| Formula | Symmetry | Case | Functional | Result |
|---|---|---|---|---|
| Sn₂CoI₆ | C2/m | cell parameters taken from CoPb₂I₆ | r2SCAN+rVV10 | mean nearest-neighbour distance 2.945 Å; mean Sn-site bond distance (CN = 6) 3.178 Å |
| Ga₃B₂NAs₄ | R3m | cell parameters taken from Ga₃B₂NP₄ | r2SCAN | mean nearest-neighbour distance 2.027 Å |